Computed values

formula, space group, system, functional, remark, result
gas-phase abstraction Rh(MeCp)(chd) + Br → Rh(cyclo[C(CH2)CHCHCHCH])(chd) + HBr, -, "chd: 1,3-cyclohexadiene", ωB97M-V//ωB97X-D3(BJ), -, Eckart-barrier tunneling enhancement factor at the highest saddle point at 100 °C 1; Eckart-barrier tunneling enhancement factor at the highest saddle point at 200 °C 1; Eckart-barrier tunneling enhancement factor at the highest saddle point at 300 °C 1; Eckart-barrier tunneling enhancement factor at the highest saddle point at 400 °C 1
polar orthorhombic Hf₀.₅Zr₀.₅O₂ (space group 29) with cation-site Gd at 12.5% and compensating O vacancies on 3.12% of the O sublattice, -, "epitaxially strained to the (001) plane of the polar phase at 0% biaxial strain, in its own lowest-energy orientation, single Hf₁₄Zr₁₄Gd₄O₆₂ SQS", r²SCAN+rVV10, -, effective coordination number (ECN) of O 3.3; mean bond length of oxygen atoms 2.146 Å
A-type lanthana, -, "substitutional Cr on the La site (Cr_La), charge 0, spin 3/2, about Cs symmetry, nucleus: Cr with 4 O at 1.86 to 1.94 Å, part of the defect and with the most spin", PBEsol on HSE06 geometries, "transition-metal guests' couplings missed their lab check; the orbital term is left out, and may be large", ⁵³Cr isotropic hyperfine parameter a 24.5 MHz; ⁵³Cr dipolar hyperfine coupling A_dip (A∥ = A_iso + 2A_dip) 1.04 MHz
"TiN(111), with a full layer of NH in the places of the next N", -, "reaction N-H* + SiH2Cl2 → N-SiH2Cl* + HCl (first ligand exchange), 0.93 nm² surface cell", rev-vdW-DF2//r²SCAN+rVV10, not checked against measurements, "E_ads before reaction (negative = bound) -0.31 eV; energy of reaction between isolated reactants and isolated products -0.40 eV; pre-desorption reaction energy, from separated reactants to adsorbed products -0.66 eV; product desorption energy 0.27 eV"
"Ca,W-codoped polar orthorhombic HfO₂ (Pca2₁) with 6.25% Ca and 6.25% W on the cation sites", -, "cell relaxed to zero stress, single Hf₂₈Ca₂W₂O₆₄ SQS, all units switched together through Pbcm, oxygen penetrating the cation planes", r²SCAN+rVV10, this method missed its lab check; real films switch at far lower fields, "Ec,int from the path's maximum slope, forward direction 17.8 MV/cm; intrinsic Ec from the steepest slope of the path (backward) 17.7 MV/cm"
O vacancy near the interface of amorphous Al₂O₃ on one-layer MoS₂, -, "a-Al₂O₃, distance to interface 2: 6.3 Å, site coordination: 3 Al, EF = E_VBM(ML MoS₂), reference: O₂ molecule", r²SCAN+rVV10, one site in one model; includes a wider rearrangement of the stack; not converged with the cell's size; a lower structure may be missing; not checked against measurements, ΔHf (q = +2) -0.13 eV
"TMS-functionalized SiO₂(101) (α-cristobalite, 2.4 OTMS and 2.4 OH per nm²)", -, "band of the rock of CH3 bonded to Si (mixed with the antisymmetric Si-C stretch of CH3 bonded to Si; the 3rd highest in wavenumber of 3 such; one mode per cell) at the reacting site after the step O-H* + HfCl4 → O-HfCl3* + HCl, cell area 1.6 nm²", DFT (PBEsol), such values missed their lab check in r2SCAN+rVV10; one of several forms of this termination; the product may have lower forms, ω_harm 688 cm-1
tantalum metal, No. 136, Rhᵢ migration, DFT (r2SCAN), -, QTAIM (Bader) net atomic charge of Rh at the saddle point -1.63 e; m_Rh at the TS 0 μ_B; V_rel (saddle point) 21.3 Å³; shortest Rh-Ta interatomic distance at the saddle point 2.35 Å
antipolar orthorhombic (Pbca) ZrO2 with Ba on 6.25% of the cation sites and compensating vacancies on 3.12% of the O sites, -, "clamped to the polar phase's (111) plane at -2% biaxial strain, in its own lowest orientation, one quasi-random Zr30Ba2O62 cell", DFT (r2SCAN), not checked against measurements, shortest lattice parameter of the pseudocubic cell 5.018 Å; middle pseudocubic lattice parameter 5.141 Å; longest pseudocubic lattice parameter 5.291 Å
amorphous In-Ga-O with In:Ga = 1:5, -, "O atom (neighbours Ga at 1.87 Å (which has 4 O), Ga at 1.87 Å (4 O), Ga at 2.27 Å (5 O); 2.55 Å from the defect) at an O vacancy holding one H (charge 0; as H on metal; the missing O was bonded to 3 Ga; nearest metals Ga at 2.1 Å, Ga at 2.3 Å, Ga at 2.5 Å, Ga at 3.2 Å and In at 3.4 Å)", HSE06 on r²SCAN geometries, a learned potential made the glass; this form is never the stable one in HSE06, spin-up minus spin-down s-electron count in the atomic PAW sphere 0.009 electrons; atomic p spin population (PAW sphere) 0.058 electrons
zinc blende SiGe, -, "substitutional Hg on the Si site (Hg_Si), an ordered alloy, charge -1, spin 1/2, about Cs symmetry, nucleus: Si with 4 Ge at 2.40 Å, 5.97 Å from the atom with the most spin, mean of 2 alike", r²SCAN on HSE06 geometries, sensitive to the k-mesh, N↑ − N↓ in the atom's Voronoi cell 0.016 electrons
"Si(100)-(2×1), with one OH and one H on each dimer, and every OH on the same side of the row", -, "C atom (in C16H41HfN4; bonded to 3 H and C; one of 8 alike) of reacted Hf(NEt2)4 (turned into C16H41HfN4 (with H from the slab, on O)), coverage 0.42 per nm²", r²SCAN ΔSCF on r²SCAN+rVV10 geometries, "not checked against measurements; the surface is metastable, as it has a lower form; other products may be lower", core-level C 1s binding-energy shift (relative to C bonded to 3 H and C in gaseous Hf(NEt2)4) -0.42 eV; initial-state part of the C 1s shift (relative to C bonded to 3 H and C in gaseous Hf(NEt2)4) 0.35 eV; final-state (screening) part of the C 1s shift (relative to C bonded to 3 H and C in gaseous Hf(NEt2)4) -0.77 eV
clean monoclinic ZrO₂(1̄11) slab, -, "N atom (bonded to 2 C and Si) of intact adsorbed SiH(NMe2)3, 0.75 nm⁻² coverage", HSE06 ΔSCF on r²SCAN+rVV10 geometries, "its lab check passed, but had no case like this", BE(N 1s) relative to E_vac of the surface prior to adsorption (single-line experimental calibration) 403.07 eV
"SnS-type Sn₂SeTe monolayer, SnSe side up and SnTe side down", -, homogeneous polarization reversal with the lattice held fixed, r²SCAN+rVV10, not checked against measurements, energy barrier for polarization reversal 71.33 meV per 4-atom cell
amorphous Ga2O3, -, "O atom (bonded to 3 Ga; 2.29 Å from the defect) at an O vacancy (charge +2; the missing O was bonded to 3 Ga; nearest metals Ga at 2.4 Å, Ga at 2.5 Å, Ga at 2.7 Å, Ga at 3.1 Å and Ga at 3.7 Å)", DFT (r2SCAN), "not checked against measurements; a learned potential made the glass; includes a lasting rearrangement of the glass; without the cell's charged background, about 0.2 eV higher per unit of positive charge; with the core hole its sign may differ", O 1s BE shift (initial state only) vs. mean O BE of the defect-free film 0.82 eV; initial-state O 1s core-level binding energy shift relative to the same atom in the defect-free structure 0.69 eV
"Ge(100)-(2×1), with one H on each dimer atom", -, "band of the N-C stretch of CH2 bonded to C and N (mixed with the rock of CH3 bonded to N; the higher in wavenumber of 2 such; one mode per cell) at the reacting site after the step Ge-H* + Hf(NEtMe)4 → Ge-Hf(NEtMe)3* + HNEtMe, 1.3 nm² cell", r²SCAN+rVV10, the product may have lower forms, ω_harm 1266 cm-1
zinc blende gallium(III) phosphide, No. 216, "interstitial Br (Brᵢ), minimum-energy geometry along the jump path", hybrid DFT (HSE06), not checked against measurements, "V_rel (q = +1, EF = VBM) 28.0 Å³; relaxation volume in charge state +1 with the Fermi level at the conduction band minimum 24.8 Å³"
cubic SrTiO3 (Pm-3m) with W on 3.7% of the Ti sites (6.2×10²⁰ cm⁻³), -, "periodic array of neutral dopants, at the undoped r2SCAN lattice, no spin-orbit coupling", DFT (r2SCAN), not checked against measurements, free-electron-to-donor ratio n/ND 2
water-induced Si–O bond scission of Si(OH)₂F-OH in aqueous medium, -, "extra explicit H2O: 3, medium: pure water, mechanism: associative", ωB97M-V/C-PCM//B3LYP-D4, this method missed its lab check, Gibbs free energy barrier at 25 °C (largest rise from the reactants or any preceding minimum) 66.2 kJ mol⁻¹; log10 of the per-bond transition state theory rate in s⁻¹ at 25 °C in pure H2O 1.2
"Sr,Nb-codoped polar orthorhombic Hf₀.₅Zr₀.₅O₂ (Pca2₁) with 6.25% Sr and 12.5% Nb on the cation sites", -, "unstressed, disorder represented by a single Hf₁₃Zr₁₃Nb₄Sr₂O₆₄ quasirandom cell", DFT (PBEsol), not checked against measurements, cell parameter a 5.257 Å; b-axis lattice parameter 5.047 Å; cell length c 5.098 Å
Mo(NH₂)₃Cl + NH₃ → Mo(NH₂)₄ + HCl (gas-phase protonolysis), -, -, collision-limit rate theory on ωB97M-V//ωB97X-D3(BJ), "this method missed its lab check on rates; no saddle was found, and the real rate may be far lower; needs a change of spin, so may be far slower", "log10 of an upper bound on the reaction probability per collision (100 °C, singlet path, high-pressure limit) -13.8; log10 of an upper bound on the reaction probability per collision (200 °C, singlet path, high-pressure limit) -11.3; log10 of an upper bound on the reaction probability per collision (300 °C, singlet path, high-pressure limit) -9.7; log10 of an upper bound on the reaction probability per collision (400 °C, singlet path, high-pressure limit) -8.5"
[In(H₃SiO₄)₂(H₂O)₅]+ in aqueous media, -, "pentagonal bipyramidal, singlet, ligand bound by 2 O, protonated at O ×6; ligand, in any protonation state: silicate", ωB97M-V/SMD//B3LYP-D4 with no outer waters, -, min. WBO(In–O_L) 0.49; maximum Wiberg bond index between In and ligand O 0.50; lowest Wiberg index between indium and an aqua ligand 0.21; In–H₂O Wiberg bond order (highest value) 0.24
polar orthorhombic (Pca21) HfO2 with Ca on 6.25% of the cation sites and compensating vacancies on 3.12% of the O sites, -, "clamped to the polar phase's (111) plane at -2% biaxial strain, in its own lowest orientation, one quasi-random Hf30Ca2O62 cell", HSE06 on r²SCAN+rVV10 geometries, not checked against measurements, "shift of the highest occupied level from its position in the polar Pca2_1 film, using anion alignment 0.00 eV; ΔEC relative to the polar Pca21 film (aligned at the anions) 0.00 eV"
a-In–Ga–Zn–O with cation ratio In:Ga:Zn = 5:1:6, -, "O atom (bonded to 4 Zn at 1.91 to 1.98 Å), defect-free, melt-quenched sample 5", LAK on r²SCAN geometries, such values missed their lab check; a learned potential made the glass, oxygen-17 quadrupolar coupling C_Q 0.51 MHz